Calculated properties

At the HSE06 level, Co₂NiTe₆ (P-31m, #162) (remark: doubtful: the k-mesh, or the interpolation on it, may be too coarse) shows a density of states within about 0.2 eV of the Fermi level of 0.312 states/eV per atom. At the OFR2 level, Au₆Ag₂In (C2/m, #12) (remark: doubtful) shows a density of states within about 0.2 eV of the Fermi level of 0.251 states/eV per atom. At the LDA level, the (100) surface plane of YGe (Pnma, #62) (7.9 Å film) shows a density of states within about 0.2 eV of the Fermi level of 0.737 states/eV per atom. According to HSE06, Ti₂NbB₄ (Immm, #71) has a density of states within about 0.2 eV of the Fermi level of 0.224 states/eV per atom. According to LDA, the (0001) surface plane of Pd₂Sn₃ (P6₃/mmc, #194) (13.0 Å film) (remark: doubtful) has a density of states within about 0.2 eV of the Fermi level of 0.443 states/eV per atom. According to LDA, the (11-20) surface plane of MgSc₄AgZn₂ (R-3m, #166) (11.9 Å film) has a density of states within about 0.2 eV of the Fermi level of 1.156 states/eV per atom. According to AM05, Mg₂Ga (R32, #155) has a density of states within about 0.2 eV of the Fermi level of 0.354 states/eV per atom. At the r2SCAN level, a (100) film of BaIn3Bi (about 7 Å thick) (remark: doubtful) shows a density of states within about 0.2 eV of the Fermi level of 0.444 states/eV per atom. According to BLYP, the (100) surface of Ni3Fe (P4/nmm) (7.3 Å film) has a density of states within about 0.2 eV of the Fermi level of 1.374 states/eV per atom, a spin polarisation near the Fermi level of -78.08 % and a largest spin moment on one atom of 2.900 μB. At the HSE06 level, HfTiV₂N₄ (R3m, #160) shows a density of states within about 0.2 eV of the Fermi level of 0.394 states/eV per atom. At the r2SCAN level, a (10-10) surface slab of CaBi (about 13 Å thick) (remark: doubtful) shows a density of states within about 0.2 eV of the Fermi level of 0.227 states/eV per atom. At the r²SCAN+SOC level, the (110) surface plane of Ta₃NbC (C2/m, #12) (6.3 Å film) shows a density of states within about 0.2 eV of the Fermi level of 0.794 states/eV per atom. According to r2SCAN, a (100) film of BaAu4As2 (about 12 Å thick (on the ordered crystal's own axes), with Ag for the outermost Au) has a density of states within about 0.2 eV of the Fermi level of 0.227 states/eV per atom. According to r2SCAN, ZrTe₂ (C2/m, #12) has a density of states within about 0.2 eV of the Fermi level of 0.290 states/eV per atom. At the r²SCAN+D3(BJ)-ATM+SOC level, a two-dimensional structure of Pt₂STe₃ (C2/m, #12) (2 layers) shows a density of states within about 0.2 eV of the Fermi level of 0.135 states/eV per atom. At the SOGGA level, Ba₂AuSe (Pmmn, #59) shows a density of states within about 0.2 eV of the Fermi level of 0.508 states/eV per atom. According to vdW-DF-cx, a (100) film of MgRh2Zn2 (about 14 Å thick (on the ordered crystal's own axes)) has a density of states within about 0.2 eV of the Fermi level of 0.449 states/eV per atom. According to BEEF-vdW, a (0001) surface slab of TaNi₃ (about 13 Å thick, with Fe for the outermost Ni) has a density of states within about 0.2 eV of the Fermi level of 0.714 states/eV per atom, a spin polarisation near the Fermi level of -41.29 % and a largest spin moment on one atom of 1.799 μB. At the HSE06 level, MgNi₂Al (Fm-3m, #225) shows a density of states within about 0.2 eV of the Fermi level of 0.405 states/eV per atom and a mean Fermi velocity of 8.061 10⁵ m/s. According to r²SCAN+rVV10, the (110) surface plane of ZrCuGa (F-43m, #216) (8.4 Å film) has a density of states within about 0.2 eV of the Fermi level of 0.571 states/eV per atom. At the r2SCAN level, the (101) surface plane of Ti₄CoGe₃ (I4/mcm, #140) (8.8 Å film) shows a density of states within about 0.2 eV of the Fermi level of 0.887 states/eV per atom. According to r²SCAN+rVV10, the (10-10) surface of ScZr2Zn6 (P6/mmm) (19.2 Å film) has a density of states within about 0.2 eV of the Fermi level of 0.819 states/eV per atom. According to HSE06, Ti₂WAl (P4/mmm, #123) has a density of states within about 0.2 eV of the Fermi level of 0.404 states/eV per atom and a mean Fermi velocity of 5.228 10⁵ m/s. According to r2SCAN, the (001) surface plane of V₁₁Pt (Immm, #71) (18.7 Å film) has a density of states within about 0.2 eV of the Fermi level of 1.097 states/eV per atom. According to r²SCAN+SOC, the (100) surface plane of LaIr₂B₂C (I4/mmm, #139) (3.8 Å film) (remark: doubtful) has a density of states within about 0.2 eV of the Fermi level of 0.550 states/eV per atom. According to LDA, the (010) surface of Mo2SiGe3 (Cm) (9.8 Å film) has a density of states within about 0.2 eV of the Fermi level of 0.561 states/eV per atom. According to SCAN+rVV10, the (001) surface plane of Sc₂N (I4₁/amd, #141) (11.8 Å film) has a density of states within about 0.2 eV of the Fermi level of 0.954 states/eV per atom. According to r²SCAN+SOC, the (001) surface of RhPt2Pd8 (C2/m) (5.9 Å film) has a density of states within about 0.2 eV of the Fermi level of 1.847 states/eV per atom. At the BEEF-vdW level, the (101) surface plane of beta-MoNi₄ (11.9 Å film) shows a density of states within about 0.2 eV of the Fermi level of 1.021 states/eV per atom. According to r2SCAN, a (010) surface slab of TiNb₃Ga₂ (about 13 Å thick (on the ordered crystal's own axes), with Zn for the outermost Ga) has a density of states within about 0.2 eV of the Fermi level of 0.757 states/eV per atom. According to PBEsol, the (100) surface plane of HfTiN₂ (C2/m, #12) (9.3 Å film) has a density of states within about 0.2 eV of the Fermi level of 0.392 states/eV per atom. At the LDA level, a two-dimensional structure of NbMo₂SSe₅ (Cm, #8) (2 layers) shows a density of states within about 0.2 eV of the Fermi level of 0.411 states/eV per atom.